Computed values

Q: What does LAK on r2SCAN geometries give for an In atom (with a share of the trapped electrons; neighbours O at 2.09, 2.10, 2.22 and 2.26 Å; nearest metal Ga at 2.68 Å; 2.65 Å from the defect) at interstitial H (charge -1; as a hydroxyl; nearest metals Ga at 2.4 Å, Zn at 2.4 Å, In at 2.7 Å, Ga at 3.0 Å and Ga at 3.0 Å) in amorphous In-Ga-Zn-O (In:Ga:Zn = 1:3:2) (remark: such values missed their lab check, which had only other elements; a learned potential made the glass; metals trap two of the electrons, and in HSE06 such forms are almost never as stable as charge +1)?
A: The C_Q(¹¹⁵In) is 355 MHz and the η (EFG) is 0.52.

Q: What does LAK on r2SCAN geometries give for an In atom (bonded to 5 O; 3.20 Å from the defect) at an O vacancy (charge +2; the missing O was bonded to 2 In, 1 Ga and 1 Zn; nearest metals In at 2.5 Å, Zn at 2.5 Å, In at 2.6 Å, Ga at 3.1 Å and Ga at 3.1 Å) in amorphous In-Ga-Zn-O (In:Ga:Zn = 3:2:1) (remark: such values missed their lab check, which had only other elements; a learned potential made the glass)?
A: The C_Q(¹¹⁵In) is -152 MHz.

Q: What does r2SCAN give for an In atom (bonded to 5 O; to 6 O without the defect; 3.34 Å from the defect) at interstitial H (charge -1; as H on metal; nearest metals Ga at 1.8 Å, In at 2.1 Å, In at 2.4 Å, In at 3.3 Å and Ga at 3.5 Å) in indium gallium oxide (amorphous, 1 In per 2 Ga) (remark: such values missed their lab check, which had only other elements; a learned potential made the glass; usually not the lowest form at this charge; includes a lasting rearrangement of the glass)?
A: The C_Q(¹¹⁵In) is 393 MHz and the η (EFG) is 0.75.

Task: estimate the HSE06 on r2SCAN geometries result for an In atom (bonded to 6 O; 2.98 Å from the defect) at interstitial H (charge -1; as a hydroxyl; nearest metals Zn at 2.3 Å, Zn at 2.5 Å, In at 2.6 Å, In at 2.6 Å and In at 2.8 Å) in indium zinc oxide (amorphous, 1 In per 2 Zn) (remark: such values missed their lab check, which had only other elements; a learned potential made the glass; it may ionize in a larger cell; metals trap two of the electrons, and in HSE06 such forms are almost never as stable as charge +1; includes a lasting rearrangement of the glass).
Answer: C_Q(¹¹⁵In) -92 MHz

Task: estimate the LAK on r2SCAN geometries result for an In atom (bonded to 5 O; to 6 O without the defect; 2.56 Å from the defect) at an O vacancy holding two H (charge 0; as two H on metals; the missing O was bonded to 4 In; nearest metals In at 2.1 Å, In at 2.2 Å, In at 2.4 Å, In at 2.6 Å and In at 3.8 Å) in amorphous In-Ga-Zn-O (In:Ga:Zn = 3:1:1) (remark: such values missed their lab check, which had only other elements; a learned potential made the glass; the structure isn't a minimum in HSE06).
Answer: C_Q(¹¹⁵In) -190 MHz

Task: estimate the r2SCAN result for an In atom (bonded to 6 O; 3.99 Å from the defect) at an O vacancy holding two H (charge +2; as one H on metal and a hydroxyl; the missing O was bonded to 2 In, 1 Ga and 1 Zn; nearest metals Zn at 2.0 Å, In at 2.2 Å, In at 2.3 Å, Ga at 2.5 Å and In at 3.4 Å) in amorphous In-Ga-Zn-O (In:Ga:Zn = 1:2:1) (remark: such values missed their lab check, which had only other elements; a learned potential made the glass).
Answer: C_Q(¹¹⁵In) -261 MHz and η (EFG) 0.51

Q: What does LAK on r2SCAN geometries give for an In atom (with a share of the trapped electrons; neighbours O at 2.16, 2.18, 2.25, 2.39 and 2.46 Å; nearest metal In at 2.81 Å; 3.01 Å from the defect) at interstitial H (charge -1; as a hydroxyl; nearest metals Ga at 2.4 Å, In at 2.5 Å, In at 2.6 Å, In at 2.6 Å and In at 2.9 Å) in indium gallium oxide (amorphous, 2 In per 1 Ga) (remark: such values missed their lab check, which had only other elements; a learned potential made the glass; it may ionize in a larger cell; metals trap two of the electrons, and in HSE06 such forms are almost never as stable as charge +1)?
A: The C_Q(¹¹⁵In) is -223 MHz and the η (EFG) is 0.68.

Task: estimate the LAK on r2SCAN geometries result for an In atom (bonded to 5 O; 3.42 Å from the defect) at an O vacancy holding one H (charge -1; as H on metal; the missing O was bonded to 4 In; nearest metals In at 2.0 Å, In at 2.3 Å, In at 2.3 Å, In at 2.3 Å and In at 3.6 Å) in indium gallium oxide (amorphous, 3 In per 1 Ga) (remark: such values missed their lab check, which had only other elements; a learned potential made the glass; it may ionize in a larger cell; metals trap two of the electrons, and in HSE06 such forms are almost never as stable as charge +1).
Answer: C_Q(¹¹⁵In) 297 MHz

Task: estimate the HSE06 on r2SCAN geometries result for an In atom (bonded to 6 O; 3.87 Å from the defect) at interstitial H (charge -1; as a hydroxyl; nearest metals Ga at 2.4 Å, Ga at 2.4 Å, Zn at 2.6 Å, Ga at 3.2 Å and Ga at 3.3 Å) in non-crystalline InGaZnO4 formed by cooling at 3 kelvin per picosecond (remark: such values missed their lab check, which had only other elements; a learned potential made the glass; it may ionize in a larger cell; metals trap two of the electrons, and in HSE06 such forms are almost never as stable as charge +1).
Answer: C_Q(¹¹⁵In) -267 MHz

Q: What does HSE06 on r2SCAN geometries give for an In atom (bonded to 6 O; 3.77 Å from the defect) at an O vacancy (charge 0; the missing O was bonded to 1 In and 3 Zn; nearest metals In at 1.8 Å, Zn at 1.9 Å, Zn at 2.1 Å, Zn at 2.7 Å and Zn at 3.7 Å) in amorphous In-Ga-Zn-O (In:Ga:Zn = 5:1:6) (remark: such values missed their lab check, which had only other elements; a learned potential made the glass)?
A: The C_Q(¹¹⁵In) is -214 MHz.

Task: estimate the r2SCAN result for an In atom (neighbours O at 2.10, 2.13, 2.13 and 2.16 Å; H at 1.89 Å; nearest metal In at 3.25 Å; 1.89 Å from the defect) at an O vacancy holding one H (charge -1; as H on metal; the missing O was bonded to 3 In; nearest metals In at 1.8 Å, In at 2.3 Å, In at 2.5 Å, Zn at 2.9 Å and Ga at 3.0 Å) in amorphous In-Ga-Zn-O (In:Ga:Zn = 2:3:1) (remark: such values missed their lab check, which had only other elements; a learned potential made the glass; metals trap two of the electrons, and in HSE06 such forms are almost never as stable as charge +1).
Answer: C_Q(¹¹⁵In) 192 MHz and η (EFG) 0.47

Q: What does HSE06 on r2SCAN geometries give for an In atom (with a share of the trapped electrons; neighbours O at 2.17, 2.25, 2.30, 2.32 and 2.45 Å; nearest metal Zn at 2.79 Å; 3.53 Å from the defect) at interstitial H (charge -1; as a hydroxyl; nearest metals Zn at 2.4 Å, In at 2.6 Å, In at 2.6 Å, In at 2.7 Å and In at 2.9 Å) in indium zinc oxide (amorphous, 5 In per 1 Zn) (remark: such values missed their lab check, which had only other elements; a learned potential made the glass; metals trap two of the electrons, and in HSE06 such forms are almost never as stable as charge +1; includes a lasting rearrangement of the glass)?
A: The C_Q(¹¹⁵In) is -326 MHz and the η (EFG) is 0.06.

Task: estimate the r2SCAN result for an In atom (bonded to 5 O at 2.09 to 2.25 Å) in amorphous In-Ga-Zn-O (In:Ga:Zn = 2:1:2) (defect-free, melt-quenched sample 6) (remark: such values missed their lab check, which had only other elements; a learned potential made the glass).
Answer: C_Q(¹¹⁵In) 159 MHz and η (EFG) 0.85

Task: estimate the HSE06 on r2SCAN geometries result for an In atom (bonded to 6 O; 3.66 Å from the defect) at an O vacancy with one H 3.3 Å away (charge -1; as H on metal; the missing O was bonded to 3 In; the metals nearest to the vacant site are In at 1.4 Å, In at 1.9 Å, In at 2.3 Å, In at 3.1 Å and In at 3.8 Å) in amorphous In2O3 (remark: such values missed their lab check, which had only other elements; a learned potential made the glass; metals trap two of the electrons, and in HSE06 such forms are almost never as stable as charge +1; the sign means little, as η is near 1).
Answer: C_Q(¹¹⁵In) 123 MHz

Q: What does r2SCAN give for an In atom (bonded to 6 O at 2.11 to 2.43 Å) in amorphous In-Zn oxide (In:Zn = 2:1) (defect-free, quenched sample 4) (remark: such values missed their lab check, which had only other elements; a learned potential made the glass)?
A: The C_Q(¹¹⁵In) is 213 MHz and the η (EFG) is 0.56.

Q: What does r2SCAN give for an In atom (bonded to 5 O at 2.07 to 2.42 Å) in indium zinc oxide (amorphous, 1 In per 1 Zn) (defect-free, melt-quenched sample 7) (remark: such values missed their lab check, which had only other elements; a learned potential made the glass)?
A: The C_Q(¹¹⁵In) is -182 MHz and the η (EFG) is 0.81.

Q: What does HSE06 on r2SCAN geometries give for an In atom (bonded to 5 O; 3.09 Å from the defect) at an O vacancy holding one H (charge -1; as H on metal; the missing O was bonded to 2 In and 1 Ga; nearest metals In at 1.6 Å, In at 2.1 Å, Ga at 2.4 Å, Zn at 3.6 Å and In at 3.9 Å) in amorphous In-Ga-Zn-O (In:Ga:Zn = 10:1:1) (remark: such values missed their lab check, which had only other elements; a learned potential made the glass; it may ionize in a larger cell; metals trap two of the electrons, and in HSE06 such forms are almost never as stable as charge +1)?
A: The C_Q(¹¹⁵In) is -277 MHz.

Q: What does LAK on r2SCAN geometries give for an In atom (bonded to 5 O; to 6 O without the defect; 3.64 Å from the defect) at interstitial H (charge -1; as H on metal; nearest metals In at 1.8 Å, Zn at 2.0 Å, In at 2.6 Å, Ga at 3.0 Å and Ga at 3.2 Å) in amorphous In-Ga-Zn-O (In:Ga:Zn = 4:1:1) (remark: such values missed their lab check, which had only other elements; a learned potential made the glass; usually not the lowest form at this charge)?
A: The C_Q(¹¹⁵In) is 202 MHz.

Q: What does r2SCAN give for an In atom (with a share of the trapped electrons; neighbours O at 2.22, 2.31, 2.32 and 2.45 Å; nearest metal In at 2.84 Å; 3.53 Å from the defect) at interstitial H (charge -1; as a hydroxyl; nearest metals Zn at 2.7 Å, In at 2.7 Å, In at 3.1 Å, Zn at 3.2 Å and Ga at 3.3 Å) in amorphous In-Ga-Zn-O (In:Ga:Zn = 1:4:1) (remark: such values missed their lab check, which had only other elements; a learned potential made the glass; metals trap two of the electrons, and in HSE06 such forms are almost never as stable as charge +1)?
A: The C_Q(¹¹⁵In) is -328 MHz and the η (EFG) is 0.55.

Q: What does LAK on r2SCAN geometries give for an In atom (bonded to 5 O; 2.55 Å from the defect) at interstitial H (charge +1; as a hydroxyl; nearest metals Ga at 2.4 Å, Ga at 2.5 Å, In at 2.6 Å, In at 2.6 Å and In at 2.7 Å) in amorphous In-Ga oxide (In:Ga = 1:1) (remark: such values missed their lab check, which had only other elements; a learned potential made the glass)?
A: The C_Q(¹¹⁵In) is 312 MHz.

Q: What does r2SCAN give for an In atom (bonded to 6 O; 3.96 Å from the defect) at interstitial H (charge +1; as a hydroxyl; nearest metals Zn at 2.5 Å, In at 2.6 Å, Zn at 2.7 Å, Ga at 2.9 Å and Zn at 2.9 Å) in amorphous In-Ga-Zn oxide (In:Ga:Zn = 2:1:1) (remark: such values missed their lab check, which had only other elements; a learned potential made the glass; includes a lasting rearrangement of the glass)?
A: The C_Q(¹¹⁵In) is 38 MHz and the η (EFG) is 0.85.

Q: What does HSE06 on r2SCAN geometries give for an In atom (bonded to 6 O at 2.09 to 2.39 Å) in amorphous In-Ga-Zn-O (In:Ga:Zn = 2:1:3) (defect-free, melt-quenched sample 3) (remark: such values missed their lab check, which had only other elements; a learned potential made the glass)?
A: The C_Q(¹¹⁵In) is -211 MHz.

Task: estimate the HSE06 on r2SCAN geometries result for an In atom (bonded to 6 O; to 7 O without the defect; 3.69 Å from the defect) at interstitial H (charge -1; as a hydroxyl; nearest metals Zn at 2.6 Å, In at 2.8 Å, Ga at 2.8 Å, In at 2.8 Å and Zn at 2.9 Å) in amorphous In-Ga-Zn-O (In:Ga:Zn = 3:1:2) (remark: such values missed their lab check, which had only other elements; a learned potential made the glass; it may ionize in a larger cell; metals trap two of the electrons, and in HSE06 such forms are almost never as stable as charge +1).
Answer: C_Q(¹¹⁵In) -146 MHz

Q: What does LAK on r2SCAN geometries give for an In atom (bonded to 5 O; to 6 O without the defect; 3.78 Å from the defect) at interstitial H (charge +1; as a hydroxyl; nearest metals Zn at 2.4 Å, Zn at 2.5 Å, In at 2.6 Å, In at 2.9 Å and Zn at 2.9 Å) in indium zinc oxide (amorphous, 1 In per 3 Zn) (remark: such values missed their lab check, which had only other elements; a learned potential made the glass; includes a lasting rearrangement of the glass)?
A: The C_Q(¹¹⁵In) is 271 MHz.

Q: What does LAK on r2SCAN geometries give for an In atom (bonded to 6 O; 3.76 Å from the defect) at an O vacancy (charge +2; the missing O was bonded to 1 In and 2 Ga; nearest metals Ga at 2.1 Å, In at 2.3 Å, Ga at 3.1 Å, Ga at 3.5 Å and In at 3.6 Å) in indium gallium oxide (amorphous, 1 In per 5 Ga) (remark: such values missed their lab check, which had only other elements; a learned potential made the glass)?
A: The C_Q(¹¹⁵In) is 364 MHz.